- β′-ZnCu, (110) surface orientation, [001] transport direction, no grain boundaries, purely diffuse surface scattering: r2SCAN + a Boltzmann size-effect model (remark: not checked against measurements; its bulk resistivity comes from a calculation that missed its lab check) electrical resistivity at T = 295 K for a square cross-section interconnect line with 5 nm width 15.4 μΩ-cm, electrical resistivity at T = 295 K for a square cross-section interconnect line with 10 nm width 9.74 μΩ-cm, electrical resistivity at T = 295 K for a square cross-section interconnect line with 20 nm width 6.83 μΩ-cm
- amorphous Ga2O3, Ga atom (bonded to 5 O; 3.95 Å from the defect) at interstitial H (charge +1; as a hydroxyl; nearest metals Ga at 2.4 Å, Ga at 2.4 Å, Ga at 2.7 Å, Ga at 2.7 Å and Ga at 2.7 Å): HSE06 on r2SCAN geometries (remark: such values missed their lab check; a learned potential made the glass) ⁷¹Ga C_Q 12.1 MHz
- α-quartz SiO2 (P3221), As on Si's site next to Ge on Si's site, charge 0, spin 1/2, about C1 symmetry, nucleus: O with 1 Si at 1.62 Å and 1 As at 1.74 Å, 1.74 Å from the atom with the most spin: r2SCAN on HSE06 geometries (remark: this charge is never the stable one) nuclear quadrupole coupling constant of ¹⁷O -7.77 MHz, local spin population from Voronoi analysis 0.026 electrons
- amorphous InGaZnO4 of low density (5.53 g/cm³), In atom (with a share of the trapped electrons; neighbours O at 2.18, 2.23, 2.28 and 2.38 Å; nearest metal Zn at 2.57 Å; 1.72 Å from the defect) at an O vacancy holding one H (charge -1; as H on metal; the missing O was bonded to 3 In and 1 Zn; nearest metals In at 1.7 Å, Zn at 2.0 Å, In at 2.5 Å, In at 2.7 Å and In at 2.8 Å): LAK ΔSCF on r2SCAN geometries (remark: not checked against measurements; a learned potential made the glass; it may ionize in a larger cell; metals trap two of the electrons, and in HSE06 such forms are almost never as stable as charge +1; without the cell's charged background, about 0.2 eV higher per unit of positive charge) indium 3d core-level binding energy minus its mean value in the film without defects -0.61 eV
- orthorhombic tantalum ruthenium telluride TaRuTe₄ (Pmn2₁, orthorhombic), r2SCAN-relaxed structure, a < b < c: HSE06 + Boltzmann transport with a constant relaxation time (remark: the same calculation in r2SCAN missed its lab check on Hall coefficients for a constant mean free path; without dispersion, so weakly bound layers or chains may lie too far apart; a component's sign depends on the scattering that is assumed; so anisotropic that a polycrystal's value can lie far from the mean) ordinary RH at 295 K (H ∥ a, low-field limit, negative if electron-like) 86.6 ×10⁻¹⁰ m³/C, ordinary low-field Hall coefficient RH for B ∥ b at 295 K (negative for electrons) 7.25 ×10⁻¹⁰ m³/C, weak-field ordinary Hall constant at 295 K for a c-axis field (positive if hole-like) -8.75 ×10⁻¹⁰ m³/C, ordinary ⟨RH⟩ (295 K, B → 0, orientation average) 28.4 ×10⁻¹⁰ m³/C
- single molybdenum adatom on the (0001) surface of ruthenium with quarter-monolayer carbon coverage: transition-state theory on r2SCAN+rVV10 (remark: not checked against measurements; the added element's arrangement is assumed; the prefactor is assumed, and may be tenfold off) single-path hopping rate in the most favorable direction at 25 °C 1400 s⁻¹, single-path hopping rate in the most favorable direction at 100 °C 160000 s⁻¹, single-path hopping rate in the most favorable direction at 250 °C 3.5e+07 s⁻¹, single-path hopping rate in the most favorable direction at 400 °C 7.6e+08 s⁻¹
- gas-phase reaction NiMe2(cod) → NiMe(cod) + Me, cod: 1,5-cyclooctadiene: a collision-limit estimate on ωB97M(2)//PBE0-D3(BJ) (remark: not checked against measurements; far from the other functionals) log10(k∞,max/s⁻¹) at 200 °C -9.5, log10(k∞,max/s⁻¹) at 300 °C -4.5, log10(k∞,max/s⁻¹) at 400 °C -1.0
- gas-phase dissociative electron attachment e⁻ + Mo(iPr)F5 → MoF5 + iPr⁻: B2GP-PLYP-D3(BJ)//ωB97X-D3(BJ) (remark: not checked against measurements) 0 K thermochemical threshold energy 1.49 eV
- the gas-phase dissociative electron attachment e⁻ + GaCl3(SMe2) → GaCl2(SMe2)⁻ + Cl: r2SCAN-D4//ωB97X-D3(BJ) (remark: not checked against measurements) 0 K thermochemical threshold energy 2.02 eV
- clean iridium (111) surface, tricarbonyl(trimethylenemethane)ruthenium adsorbed, A = 1.02 nm² per cell: r2SCAN+rVV10 (remark: the adsorbed molecule has a nearly broken bond) change in the cell's dipole moment on adsorption (positive if its positive end points outward) 0.21 e Å, work function change upon adsorption -0.39 eV, ZPE correction to the adsorption energy -0.04 eV, entropy of adsorption in the harmonic approximation at 250 °C and 1 bar -206 J/(mol K)
- the reactant complex of the gas-phase oxidative addition Ru(PhEt) + H2O → RuH(PhEt)(OH), triplet; PhEt: ethylbenzene: PBE0-D3(BJ)//ωB97X-D3(BJ) (ωB97X-V for some structures) (remark: not checked against measurements) ΔH_298 with respect to the isolated reactants -46.5 kJ/mol
- B on Se's site in free-standing monolayer 2H-WSe2: r2SCAN+rVV10 ground-state charge for electron chemical potential at midgap -1 e
- otherwise hydrogen-terminated Ge(001) 2x1 surface, reaction Si2H6(g) → SiH3* + SiH3* (dissociative adsorption; SiH3 goes to the Ge atom and SiH3 to the Sn atom) at the two atoms of one dimer (bare Ge and bare Sn), A = 2.56 nm² per surface cell: r2SCAN+rVV10 (remark: this method missed its lab check on barriers) forward reaction barrier from the adsorbed state 0.36 eV, ETS relative to separated reactants -0.10 eV, backward reaction barrier 1.70 eV, overall reaction barrier, maximum energy rise from any state to a subsequent state 0.36 eV
- zincblende zinc selenide, C_{Zn} defect: DD-RSH-CAM (remark: this charge state isn't settled) shortest C–Se bond length, q = -1 1.94 Å, magnitude of the C displacement from its lattice site for defect charge -1 1.56 Å, shortest C–Se bond length, q = -2 1.94 Å, magnitude of the C displacement from its lattice site for defect charge -2 1.81 Å, shortest C–Se bond length, q = -3 1.87 Å, magnitude of the C displacement from its lattice site for defect charge -3 2.74 Å
- gas-phase reaction P(OtBu)3 + H2O → P(OH)(OtBu)2 + tBuOH: ωB97M(2)//PBE0-D3(BJ) (remark: not checked against measurements; the barrier from the reactants' complex may be much higher) Δ‡H (one step, 298 K, from separated reactants) 174.5 kJ/mol
- the aqueous cleavage of the Zn-O bond of Zn(OH)(H2O)2-OZn(OH)(H2O)2 (a cluster model of an oxide of In, Ga, Zn or Sn, such as IGZO or ITO) by oxalic acid, 3 further explicit waters, etchant at 1 mol/L, a path on which the metal first binds the new group: PBE0-D3(BJ)/SMD//B3LYP-D4 (remark: this method missed its lab check; includes the metal's uptake of water; the metal may hold too few waters; forms with a further bridge, which can be much lower, were left out) Gibbs free energy change from the separated reactants to the product complex at 25 °C -99.4 kJ/mol
- disordered RuO₂/Ru(0001) with 3.8 OH nm⁻², a stand-in for ruthenium's native oxide, reaction O-H* + Ru(tmm)(CO)3 → O-Ru(CO)3(tmm·H)* (Ru(tmm)(CO)3 = tricarbonyl(trimethylenemethane)ruthenium) at a full inhibitor layer of (dimethylamino)trimethylsilane (bound by SiMe3(NMe2) + H* → SiC3H9* + C2H7N; 2.5 per nm²), less one molecule per cell,, surface cell area 1.57 nm², p = 10 Pa: transition-state theory on r2SCAN+rVV10 (remark: not checked against measurements; one patch of a glass that a learned potential made; other bonds change too; with estimated vibrations) log10 of the frequency factor for reaction of the adsorbed molecule in s⁻¹ at 250 °C 13.1, log10(k/s⁻¹) from the adsorbed state at 250 °C 0.4
- NH₂/NH₃-terminated AlN(0001) (3:1, one ligand on every top Al) after NH₂-to-Br exchange at 9.0 sites/nm², surface area of 1.00 nm² per cell: r2SCAN+rVV10 (remark: a rebuilt layer, which a real surface needn't reach; the polar slab has an unscreened field) valence band maximum of the slab's upper half relative to vacuum -7.51 eV, LUMO level of the upper half of the slab relative to vacuum -3.21 eV
- gas-phase dissociation TeCl(OMe)⁺ → TeCl⁺ + OCH3: ωB97M-V//ωB97X-D3(BJ) (remark: not checked against measurements) dissociation energy D_0 2.68 eV
- adsorbed CH₃CHCHN(CH₃)CH₃ on Al-terminated θ-CuAl₂(001): RPBE//rev-vdW-DF2 (remark: the same calculation in rev-vdW-DF2 missed its lab check) Ead (negative = bound) -0.31 eV, ΔEf (vs. CH₄(g), NH₃(g), H₂(g)) 5.47 eV
- Pd substituting for one Si atom at a depth of 3.1 Å in Si-terminated C54 TiSi₂(111), indices refer to a cell with a < b < c: rev-vdW-DF2 (remark: this method missed its lab check on pure metals; the clean surface is partly reconstructed) energy to replace one silicon atom with palladium using the elemental solids as reservoirs 0.43 eV, energy of the impurity at this site relative to the same kind of site 4.4 Å deep (negative means more stable here) -0.28 eV
- surface reaction TaH₂(a) → TaH(a) + H(a) on the N termination of ε-TaN(101̄1): RPBE//rev-vdW-DF2 (remark: no saddle, as the path falls straight to the products) activation energy along the proposed path, from the adsorbed reactant 0.52 eV
- c-silicon, (Sn_{Si}–Hᵢ) defect complex, spin-polarized, total moment 0 μB at charge state +1 and 1 μB at charge state 0, not the lowest-energy structure but a metastable one at charge state 0: HSE06 (remark: one charge is never the lowest (negative U)) ε(0/+) − Ev 1.05 eV, donor ionization energy (0/+) 0.09 eV
- formation of TiI* and an adsorbed nitrogen atom from TiNI* on nitrogen/titanium-terminated TiN(100): harmonic transition-state theory on RPBE//rev-vdW-DF2 200 °C forward rate constant, log10(k/s⁻¹) -22.8, 300 °C forward rate constant, log10(k/s⁻¹) -16.7, 400 °C forward rate constant, log10(k/s⁻¹) -12.4, log10 of the reverse rate constant in s⁻¹ at 300 °C, per site at unit coverages 10.6